crystal & space group & system & functional & remark & result \\
\hline
BaAg$_2$SnSe$_2$S$_2$ & C2 & - & r²SCAN+rVV10 and r²SCAN & - & elastic modulus c$_{44}$ 17.7 GPa; elastic modulus c$_{55}$ 15.6 GPa; elastic modulus c$_{66}$ 12.2 GPa; elastic modulus c$_{15}$ -12.4 GPa; elastic modulus c$_{25}$ -2.8 GPa; elastic modulus c$_{35}$ -9.1 GPa \\
o'-P$_2$O$_5$ & - & temperature: 600 K & r²SCAN+rVV10 & - & phonon frequency at which cumulative κ$_{lat}$ reaches 50% of the total 101 cm^-1; phonon frequency at which cumulative κ$_{lat}$ reaches 90% of the total 466 cm^-1 \\
HgP$_2$ & R3m & electron carriers & HSE06 + SOC & - & S (600 K, doping 1e+18 cm⁻³) -520 μV/K; S (600 K, doping 1e+19 cm⁻³) -351 μV/K; S (600 K, doping 1e+21 cm⁻³) -62 μV/K \\
CaAg$_2$GeSe$_4$ & I222 & electron carriers & r²SCAN + SOC & The undoped crystal's own electrons and holes change the coefficient by 10 μV/K or more up to 10¹⁸ per cm³ at 300 K, up to 10¹⁹ at 600 K and up to 10²⁰ at 900 K, and the second set's often at heavier doping and lower temperature too. Those values hang on the gap, and on giving electrons and holes the same relaxation time. r2SCAN usually makes a gap too narrow. HSE06 gives these bands a gap of 0.63 eV & max. power factor/τ (Seebeck magnitude ≥ 100 μV/K, T = 300 K) 4.9 ×10¹⁰ W/(m K² s); max. power factor/τ (Seebeck magnitude ≥ 100 μV/K, T = 600 K) 14 ×10¹⁰ W/(m K² s); max. power factor/τ (Seebeck magnitude ≥ 100 μV/K, T = 900 K) 35 ×10¹⁰ W/(m K² s) \\
ZnInAlTe$_2$Se$_2$ & P1 & - & r²SCAN+rVV10 & without LO-TO splitting & maximum zone-center phonon frequency (no LO-TO splitting) 352 cm^-1 \\
MgZrNi2Sb2 & I-42d & at 600 K & r2SCAN & - & lattice thermal conductivity (κ$_l$) along [100] 4.2 W/mK; lattice thermal conductivity κ$_l$ in the b direction 4.2 W/mK; κ$_{lat}$ (c axis) 3.9 W/mK \\
W3MoTe2Se6 & P-6m2 & at 600 K & r²SCAN+rVV10 & - & median heat-carrier speed in the least thermally conductive direction 1.3 km s⁻¹; κ-weighted median phonon lifetime for transport along the least conductive direction 77 ps \\
BaIn2Te2S2 & Cccm & - & r²SCAN+rVV10 & - & E$_f$ -1.1 eV atom⁻¹ \\